r2SCAN+rVV10 predicts that the (20-21) face of Sc6Ga2O (scandium gallium oxide) (space group P-3m1, no. 164) has a surface formation energy of 1.4 J/m2.

DFT-r2SCAN predicts that the (102) face of intermetallic Ni2Pd (space group I4/mmm, no. 139) has a work function φ of 4.6 eV.

DFT-r2SCAN predicts that Zr5OsIr2 (space group Amm2) has a net spin moment of 0.0 μB per atom.

DFT-r2SCAN gives Pt2Te (platinum telluride) (space group P6_3/mmc, no. 194) a density of 14.65 g cm⁻³, a decomposition energy (negative if stable) of 65 meV per atom, a cohesive energy (E_coh) of 4.73 eV/atom and a N(E_F) of 0.50 per eV per atom.

G0W0@r2SCAN gives NaBi5Ta4O18 (sodium bismuth tantalum oxide) (space group Cm, no. 8) a theoretical difference between the direct and fundamental G0W0 band gaps without excitonic effects of 0.18 eV.

a fit to the RPA's screening (on r2SCAN's bands) predicts that Mg4CdS5 (magnesium cadmium sulfide) (space group P3m1, no. 156) has a range-separation parameter μ of 1.20 Å⁻¹.

DFT-r2SCAN predicts that ZrV15P64 (zirconium vanadium phosphide) (space group C2, no. 5) has a formation energy from the elements of -0.4 eV/atom.

DFT-r2SCAN gives Ti6C5 (titanium carbide) (space group C2/m, no. 12) a density of 4.72 g cm⁻³, a decomposition energy (negative if stable) of -23 meV per atom, a cohesive energy (E_coh) of 7.00 eV/atom and a N(E_F) of 0.27 per eV per atom.

r2SCAN+rVV10 predicts that the (100) face of Rb2Pb2O3 (rubidium lead oxide) (space group I2_13, no. 199) has a surface formation energy of 0.5 J/m2.

r2SCAN, without spin-orbit coupling, averaged at 300 K, over all directions gives ZnInGaO4 (space group R3m) an avg. m_h* of 2.32 m0.

DFT-r2SCAN gives HfW2O8 (space group P213) a formation energy from the elements of -2.7 eV/atom.

DFT-r2SCAN predicts that the (110) face of GdNi7O12 (gadolinium nickel oxide) (space group Im-3, no. 204) has a surface formation energy of 1.8 J/m2.

r2SCAN+rVV10 gives MgCdZn2Te4 (space group I-42m) a volume of 31 Å3/atom.

DFT-r2SCAN gives intermetallic BaW31 (space group Fm-3m, no. 225) a bulk modulus B_0 of 291 GPa.

DFT-r2SCAN predicts that the B interstitial in intermetallic Sr4Pd5Zn3 (space group P-6m2, no. 187) (remark: with one Pd atom pushed out of its site, with the framework broken) has a binding energy of a single interstitial B atom of -0.05 eV.

DFT-r2SCAN gives a neutral O monovacancy in natisite-type Na2TiGeO5 (O-rich chemical potentials) an E_form of 4.2 eV.

DFT-r2SCAN gives the B interstitial in La2MgRuO6 (lanthanum magnesium ruthenium oxide) (space group R-3, no. 148) a binding energy of a single interstitial B atom of -0.53 eV, a ΔV on adding one B atom of 17.6 Å³ and a Δμ_tot of the cell upon incorporation of a single B atom of -3 μB.

r2SCAN+rVV10 predicts that Y3U2O10 (yttrium uranium oxide) (space group C2/m, no. 12) has a formation energy from the elements of -3.8 eV/atom.

HSEsol gives PbZn15Ti16O48 (lead zinc titanium oxide) (space group R3, no. 146) a volume of 10 Å3/atom.

DFT-PBEsol predicts that a neutral Zn monovacancy in intermetallic CaPt2Zn4 (space group P4_2/mnm, no. 136) has a net moment change per monovacancy (ΔM_vac) of 0.00 μB.

DFT-r2SCAN predicts that Ag2HgGeSeS3 (space group Cm, no. 8) has a density of 5.77 g cm⁻³, a decomposition energy (negative if stable) of 12 meV per atom and a cohesive energy (E_coh) of 2.95 eV/atom.

r2SCAN+rVV10, against HSE06's band edges predicts that a Cu-for-Al substitution in CuAu-I InAlAs2 has an ionization energy of the deepest defect level, measured from the nearer band edge of 0.68 eV.

DFT-r2SCAN gives ZrAs2 (space group Pnma) a theoretical VBM–CBM gap of 0.0 eV.

the study of a defect (r2SCAN, against HSE06's band edges, with one trapped carrier's self-interaction removed) predicts that Sc on Ti's site in TiV2O7 (space group Pa-3) has a defect formation energy at mid-gap under the most favorable growth conditions of 0.95 eV.